- a-InGaZnO (In:Ga:Zn = 1:4:1), O atom (neighbours Ga at 1.93 Å (which has 5 O), Zn at 1.98 Å (4 O), Ga at 1.98 Å (5 O), Ga at 2.05 Å (5 O)), defect-free, melt-quenched sample 7, broadened by 1 eV, energy scale aligned to the experimental peak of ZnO: r²SCAN with half a core hole (remark: such values missed their lab check; a learned potential made the glass) onset energy of the oxygen K-edge NEXAFS spectrum at the 0.25 Mb level 533.06 eV, center of mass of the O K-edge XAS spectrum between 528 and 548 eV 539.41 eV, O K-edge XAS peak position (1st of 2 peaks) 534.8 eV, E_peak (O K-edge XAS, 2nd of 2 peaks) 540.3 eV
- amorphous Ga-Zn oxide (Ga:Zn = 2:1), O atom (neighbours Ga at 1.81 Å (which has 4 O), Ga at 1.85 Å (4 O), Zn at 1.93 Å (4 O)), defect-free, quenched sample 1, 1 eV broadening, energy scale calibrated to ZnO's measured peak: r²SCAN with a full core hole (remark: such values missed their lab check; a learned potential made the glass) onset energy of the oxygen K-edge NEXAFS spectrum at the 0.25 Mb level 533.21 eV, center of mass of the O K-edge XAS spectrum between 528 and 548 eV 539.00 eV, O K-edge XAS peak position (1st of 3 peaks) 536.7 eV, E_peak (O K-edge XAS, 2nd of 3 peaks) 541.9 eV, O K-edge absorption peak energy (3rd of 3 peaks) 546.0 eV
- amorphous In-Ga oxide (In:Ga = 1:5), O atom (neighbours Ga at 1.86 Å (which has 4 O), Ga at 1.94 Å (6 O), In at 2.13 Å (6 O)), defect-free, quenched sample 8, 1 eV broadening, energy scale calibrated to ZnO's measured peak: LAK with a full core hole on r²SCAN geometries (remark: such values missed their lab check; a learned potential made the glass) onset energy of the oxygen K-edge NEXAFS spectrum at the 0.25 Mb level 531.97 eV, center of mass of the O K-edge XAS spectrum between 528 and 548 eV 538.82 eV, O K-edge XAS peak position (1st of 3 peaks) 534.0 eV, E_peak (O K-edge XAS, 2nd of 3 peaks) 538.0 eV, O K-edge absorption peak energy (3rd of 3 peaks) 544.1 eV
- amorphous Ga-Zn oxide (Ga:Zn = 1:1), O atom (neighbours Ga at 1.83 Å (which has 4 O), Ga at 1.86 Å (4 O), Zn at 1.91 Å (4 O)), defect-free, quenched sample 7, 1 eV broadening, energy scale calibrated to ZnO's measured peak: r²SCAN with half a core hole (remark: such values missed their lab check; a learned potential made the glass) onset energy of the oxygen K-edge NEXAFS spectrum at the 0.25 Mb level 533.04 eV, center of mass of the O K-edge XAS spectrum between 528 and 548 eV 539.30 eV, O K-edge XAS peak position (1st of 2 peaks) 536.0 eV, E_peak (O K-edge XAS, 2nd of 2 peaks) 546.0 eV
- amorphous In-Ga-O with In:Ga = 3:1, O atom (neighbours Ga at 1.98 Å (which has 4 O), Ga at 2.08 Å (5 O), In at 2.24 Å (5 O), In at 2.29 Å (5 O); 2.19 Å from the defect) at an O vacancy (charge +2; the missing O was bonded to 2 In and 1 Ga; nearest metals In at 2.3 Å, Ga at 2.3 Å, In at 2.4 Å, Ga at 3.2 Å and In at 3.4 Å), 1 eV broadening applied, energy calibrant: measured ZnO peak: LAK with a full core hole on r²SCAN geometries (remark: such values missed their lab check; a learned potential made the glass; includes a lasting rearrangement of the glass) onset energy of the oxygen K-edge NEXAFS spectrum at the 0.25 Mb level 531.58 eV, center of mass of the O K-edge XAS spectrum between 528 and 548 eV 538.23 eV, O K-edge XAS peak position (1st of 3 peaks) 533.7 eV, E_peak (O K-edge XAS, 2nd of 3 peaks) 536.3 eV, O K-edge absorption peak energy (3rd of 3 peaks) 539.2 eV
- amorphous In-Zn-O with In:Zn = 1:3, O atom (neighbours Zn at 1.86 Å (which has 3 O), Zn at 1.95 Å (4 O), Zn at 2.02 Å (4 O), Zn at 2.12 Å (5 O); 2.69 Å from the defect) at an O vacancy (charge +2; the missing O was bonded to 1 In and 3 Zn; nearest metals Zn at 2.2 Å, Zn at 2.4 Å, Zn at 2.4 Å, In at 2.6 Å and Zn at 3.1 Å), 1 eV broadening applied, energy calibrant: measured ZnO peak: r²SCAN with a full core hole (remark: such values missed their lab check; a learned potential made the glass) onset energy of the oxygen K-edge NEXAFS spectrum at the 0.25 Mb level 531.44 eV, center of mass of the O K-edge XAS spectrum between 528 and 548 eV 539.15 eV, O K-edge XAS peak position (1st of 5 peaks) 534.3 eV, E_peak (O K-edge XAS, 2nd of 5 peaks) 537.8 eV, O K-edge absorption peak energy (3rd of 5 peaks) 540.7 eV, O K-edge XAS peak position (4th of 5 peaks) 543.2 eV
- low-density amorphous InGaZnO₄ (5.53 g/cm³), O atom (of a hydroxyl; neighbours Zn at 1.98 Å (which has 4 O), In at 2.15 Å (5 O), In at 2.49 Å (6 O); H at 1.020 Å; 1.02 Å from the defect) at interstitial H (charge +1; as a hydroxyl; nearest metals Zn at 2.3 Å, Ga at 2.5 Å, In at 2.6 Å, Zn at 2.8 Å and In at 2.9 Å), 1 eV broadening applied, energy calibrant: measured ZnO peak: r²SCAN with half a core hole (remark: such values missed their lab check; a learned potential made the glass) onset energy of the oxygen K-edge NEXAFS spectrum at the 0.25 Mb level 533.19 eV, center of mass of the O K-edge XAS spectrum between 528 and 548 eV 540.10 eV, O K-edge XAS peak position (1st of 3 peaks) 534.7 eV, E_peak (O K-edge XAS, 2nd of 3 peaks) 537.0 eV, O K-edge absorption peak energy (3rd of 3 peaks) 541.8 eV
- a-InGaZnO (In:Ga:Zn = 2:3:1), O atom (neighbours In at 2.05 Å (which has 5 O), In at 2.16 Å (5 O), In at 2.17 Å (6 O)), defect-free, melt-quenched sample 8, broadened by 1 eV, energy scale aligned to the experimental peak of ZnO: r²SCAN with half a core hole (remark: such values missed their lab check; a learned potential made the glass) onset energy of the oxygen K-edge NEXAFS spectrum at the 0.25 Mb level 531.09 eV, center of mass of the O K-edge XAS spectrum between 528 and 548 eV 537.98 eV, O K-edge XAS peak position (1st of 3 peaks) 532.7 eV, E_peak (O K-edge XAS, 2nd of 3 peaks) 538.3 eV, O K-edge absorption peak energy (3rd of 3 peaks) 540.3 eV
- a-In₂O₃, O atom (of a hydroxyl; neighbours In at 2.12 Å (which has 5 O), In at 2.19 Å (6 O); H at 0.988 Å; 0.99 Å from the defect) at interstitial H (charge +1; as a hydroxyl; nearest metals In at 2.5 Å, In at 2.6 Å, In at 2.7 Å, In at 2.8 Å and In at 3.0 Å), 1 eV broadening applied, energy calibrant: measured ZnO peak: LAK with a full core hole on r²SCAN geometries (remark: such values missed their lab check; a learned potential made the glass) onset energy of the oxygen K-edge NEXAFS spectrum at the 0.25 Mb level 533.16 eV, center of mass of the O K-edge XAS spectrum between 528 and 548 eV 539.44 eV, O K-edge XAS peak position (1st of 3 peaks) 534.7 eV, E_peak (O K-edge XAS, 2nd of 3 peaks) 536.8 eV, O K-edge absorption peak energy (3rd of 3 peaks) 540.8 eV
- amorphous Ga-Zn oxide (Ga:Zn = 1:2), O atom (neighbours Ga at 1.82 Å (which has 4 O), Ga at 1.89 Å (4 O), Ga at 1.91 Å (4 O); 2.5 Å from the defect) at an O vacancy (charge +2; the missing O was bonded to 2 Ga and 2 Zn; nearest metals Zn at 2.1 Å, Ga at 2.2 Å, Ga at 2.5 Å, Zn at 2.6 Å and Zn at 3.1 Å), 1 eV broadening, energy scale calibrated to ZnO's measured peak: r²SCAN with half a core hole (remark: such values missed their lab check; a learned potential made the glass; includes a lasting rearrangement of the glass) onset energy of the oxygen K-edge NEXAFS spectrum at the 0.25 Mb level 532.82 eV, center of mass of the O K-edge XAS spectrum between 528 and 548 eV 539.44 eV, O K-edge XAS peak position (1st of 2 peaks) 535.6 eV, E_peak (O K-edge XAS, 2nd of 2 peaks) 544.4 eV
- a-InGaZnO (In:Ga:Zn = 2:1:1), O atom (neighbours In at 2.03 Å (which has 5 O), In at 2.10 Å (6 O), In at 2.12 Å (6 O)), defect-free, melt-quenched sample 6, broadened by 1 eV, energy scale aligned to the experimental peak of ZnO: r²SCAN with half a core hole (remark: such values missed their lab check; a learned potential made the glass) onset energy of the oxygen K-edge NEXAFS spectrum at the 0.25 Mb level 531.36 eV, center of mass of the O K-edge XAS spectrum between 528 and 548 eV 538.57 eV, O K-edge XAS peak position (1st of 3 peaks) 533.9 eV, E_peak (O K-edge XAS, 2nd of 3 peaks) 538.6 eV, O K-edge absorption peak energy (3rd of 3 peaks) 544.9 eV
- amorphous In-Zn-O with In:Zn = 1:2, O atom (neighbours Zn at 1.92 Å (which has 4 O), Zn at 1.93 Å (4 O), In at 2.25 Å (5 O), In at 2.58 Å (6 O)), defect-free, melt-quenched sample 4, broadened by 1 eV, energy scale aligned to the experimental peak of ZnO: r²SCAN with a full core hole (remark: such values missed their lab check; a learned potential made the glass) onset energy of the oxygen K-edge NEXAFS spectrum at the 0.25 Mb level 531.11 eV, center of mass of the O K-edge XAS spectrum between 528 and 548 eV 538.55 eV, O K-edge XAS peak position (1st of 3 peaks) 534.6 eV, E_peak (O K-edge XAS, 2nd of 3 peaks) 539.6 eV, O K-edge absorption peak energy (3rd of 3 peaks) 545.4 eV
- a-Ga₂O₃, O atom (of a hydroxyl; neighbours Ga at 2.05 Å (which has 6 O), Ga at 2.12 Å (5 O), Ga at 2.19 Å (5 O); H at 0.979 Å; 0.98 Å from the defect) at interstitial H (charge +1; as a hydroxyl; nearest metals Ga at 2.5 Å, Ga at 2.5 Å, Ga at 2.6 Å, Ga at 2.8 Å and Ga at 2.8 Å), 1 eV broadening applied, energy calibrant: measured ZnO peak: r²SCAN with a full core hole (remark: such values missed their lab check; a learned potential made the glass) onset energy of the oxygen K-edge NEXAFS spectrum at the 0.25 Mb level 534.30 eV, center of mass of the O K-edge XAS spectrum between 528 and 548 eV 539.46 eV, E_peak of the O K-edge absorption (single peak) 536.6 eV
- amorphous Ga-Zn-O with Ga:Zn = 5:1, O atom (neighbours Ga at 1.82 Å (which has 4 O), Ga at 1.90 Å (4 O), Zn at 2.03 Å (4 O)), defect-free, melt-quenched sample 4, broadened by 1 eV, energy scale aligned to the experimental peak of ZnO: r²SCAN with a full core hole (remark: such values missed their lab check; a learned potential made the glass) onset energy of the oxygen K-edge NEXAFS spectrum at the 0.25 Mb level 532.65 eV, center of mass of the O K-edge XAS spectrum between 528 and 548 eV 538.75 eV, O K-edge XAS peak position (1st of 4 peaks) 534.3 eV, E_peak (O K-edge XAS, 2nd of 4 peaks) 536.0 eV, O K-edge absorption peak energy (3rd of 4 peaks) 538.2 eV, O K-edge XAS peak position (4th of 4 peaks) 546.9 eV
- amorphous In-Zn-O with In:Zn = 5:1, O atom (neighbours In at 2.07 Å (which has 5 O), In at 2.13 Å (5 O), In at 2.13 Å (5 O), In at 2.22 Å (5 O)), defect-free, melt-quenched sample 7, broadened by 1 eV, energy scale aligned to the experimental peak of ZnO: r²SCAN with half a core hole (remark: such values missed their lab check; a learned potential made the glass) onset energy of the oxygen K-edge NEXAFS spectrum at the 0.25 Mb level 531.71 eV, center of mass of the O K-edge XAS spectrum between 528 and 548 eV 538.83 eV, O K-edge XAS peak position (1st of 3 peaks) 533.7 eV, E_peak (O K-edge XAS, 2nd of 3 peaks) 537.8 eV, O K-edge absorption peak energy (3rd of 3 peaks) 541.6 eV
- a-InGaZnO (In:Ga:Zn = 4:1:1), mean spectrum of 8 random O atoms, defect-free, melt-quenched sample 6, broadened by 1 eV, energy scale aligned to the experimental peak of ZnO: r²SCAN with half a core hole (remark: such values missed their lab check; a learned potential made the glass) onset energy of the oxygen K-edge NEXAFS spectrum at the 0.25 Mb level 531.70 eV, center of mass of the O K-edge XAS spectrum between 528 and 548 eV 538.53 eV, O K-edge XAS peak position (1st of 3 peaks) 534.0 eV, E_peak (O K-edge XAS, 2nd of 3 peaks) 537.3 eV, O K-edge absorption peak energy (3rd of 3 peaks) 539.1 eV
- a-InGaZnO (In:Ga:Zn = 2:2:1), O atom (of a hydroxyl; neighbours In at 2.16 Å (which has 5 O), In at 2.24 Å (6 O), In at 2.30 Å (6 O); H at 1.020 Å; 1.02 Å from the defect) at interstitial H (charge +1; as a hydroxyl; nearest metals In at 2.3 Å, In at 2.6 Å, In at 2.7 Å, In at 2.7 Å and Ga at 3.0 Å), 1 eV broadening applied, energy calibrant: measured ZnO peak: r²SCAN with a full core hole (remark: such values missed their lab check; a learned potential made the glass; includes a lasting rearrangement of the glass) onset energy of the oxygen K-edge NEXAFS spectrum at the 0.25 Mb level 533.06 eV, center of mass of the O K-edge XAS spectrum between 528 and 548 eV 539.40 eV, O K-edge XAS peak position (1st of 3 peaks) 534.6 eV, E_peak (O K-edge XAS, 2nd of 3 peaks) 539.9 eV, O K-edge absorption peak energy (3rd of 3 peaks) 545.4 eV
- a-InGaZnO (In:Ga:Zn = 3:1:1), O atom (neighbours In at 2.05 Å (which has 5 O), In at 2.06 Å (5 O), In at 2.28 Å (6 O)), defect-free, melt-quenched sample 5, broadened by 1 eV, energy scale aligned to the experimental peak of ZnO: r²SCAN with half a core hole (remark: such values missed their lab check; a learned potential made the glass) onset energy of the oxygen K-edge NEXAFS spectrum at the 0.25 Mb level 530.97 eV, center of mass of the O K-edge XAS spectrum between 528 and 548 eV 538.37 eV, O K-edge XAS peak position (1st of 3 peaks) 533.4 eV, E_peak (O K-edge XAS, 2nd of 3 peaks) 537.6 eV, O K-edge absorption peak energy (3rd of 3 peaks) 547.1 eV
- amorphous In-Ga-O with In:Ga = 1:1, O atom (neighbours Ga at 1.91 Å (which has 5 O), In at 2.10 Å (5 O), In at 2.12 Å (6 O)), defect-free, melt-quenched sample 8, broadened by 1 eV, energy scale aligned to the experimental peak of ZnO: r²SCAN with a full core hole (remark: such values missed their lab check; a learned potential made the glass) onset energy of the oxygen K-edge NEXAFS spectrum at the 0.25 Mb level 531.67 eV, center of mass of the O K-edge XAS spectrum between 528 and 548 eV 538.57 eV, O K-edge XAS peak position (1st of 4 peaks) 534.0 eV, E_peak (O K-edge XAS, 2nd of 4 peaks) 538.2 eV, O K-edge absorption peak energy (3rd of 4 peaks) 540.0 eV, O K-edge XAS peak position (4th of 4 peaks) 543.7 eV
- amorphous In-Zn-O with In:Zn = 2:1, O atom (neighbours Zn at 1.91 Å (which has 4 O), Zn at 1.93 Å (4 O), In at 2.10 Å (6 O)), defect-free, melt-quenched sample 5, broadened by 1 eV, energy scale aligned to the experimental peak of ZnO: r²SCAN with half a core hole (remark: such values missed their lab check; a learned potential made the glass) onset energy of the oxygen K-edge NEXAFS spectrum at the 0.25 Mb level 531.04 eV, center of mass of the O K-edge XAS spectrum between 528 and 548 eV 538.56 eV, O K-edge XAS peak position (1st of 4 peaks) 533.5 eV, E_peak (O K-edge XAS, 2nd of 4 peaks) 535.2 eV, O K-edge absorption peak energy (3rd of 4 peaks) 540.4 eV, O K-edge XAS peak position (4th of 4 peaks) 543.4 eV
- amorphous In-Zn-O with In:Zn = 1:1, O atom (neighbours In at 2.05 Å (which has 4 O), In at 2.06 Å (5 O), In at 2.15 Å (6 O); 3.3 Å from the defect) at an O vacancy (charge +2; the missing O was bonded to 4 In; nearest metals In at 2.3 Å, In at 2.5 Å, In at 2.7 Å, In at 2.8 Å and Zn at 3.1 Å), 1 eV broadening applied, energy calibrant: measured ZnO peak: r²SCAN with a full core hole (remark: such values missed their lab check; a learned potential made the glass; includes a lasting rearrangement of the glass) onset energy of the oxygen K-edge NEXAFS spectrum at the 0.25 Mb level 530.92 eV, center of mass of the O K-edge XAS spectrum between 528 and 548 eV 538.08 eV, O K-edge XAS peak position (1st of 4 peaks) 532.9 eV, E_peak (O K-edge XAS, 2nd of 4 peaks) 537.8 eV, O K-edge absorption peak energy (3rd of 4 peaks) 539.4 eV, O K-edge XAS peak position (4th of 4 peaks) 543.9 eV
- a-InGaZnO (In:Ga:Zn = 3:2:1), O atom (neighbours Ga at 1.87 Å (which has 4 O), In at 2.08 Å (5 O), Zn at 2.08 Å (5 O), In at 2.20 Å (6 O)), defect-free, melt-quenched sample 8, broadened by 1 eV, energy scale aligned to the experimental peak of ZnO: r²SCAN with half a core hole (remark: such values missed their lab check; a learned potential made the glass) onset energy of the oxygen K-edge NEXAFS spectrum at the 0.25 Mb level 532.53 eV, center of mass of the O K-edge XAS spectrum between 528 and 548 eV 539.00 eV, O K-edge XAS peak position (1st of 4 peaks) 534.2 eV, E_peak (O K-edge XAS, 2nd of 4 peaks) 536.2 eV, O K-edge absorption peak energy (3rd of 4 peaks) 539.2 eV, O K-edge XAS peak position (4th of 4 peaks) 542.8 eV